First-principles data

r2SCAN meta-GGA run on CrTe (P6₃/mmc) finished: maximum local moment m_max = 3.86 Bohr magnetons, μ_0M_s = 0.98 T, magnitude of the spin polarisation of the Fermi-level density of states = 100 %, ferromagnetic stabilization energy relative to the lowest competing magnetic order = 54 meV per magnetic atom; vs experimental value: CrTe (NiAs type, P63/mmc): ordered moment 2.45 μB (for Cr), saturation magnetisation 0.31 T (293 K)
r2SCAN meta-GGA run on Sc₂TeO₆(110) surface (P4₂/mnm) finished: surface energy γ = 1.2 J/m²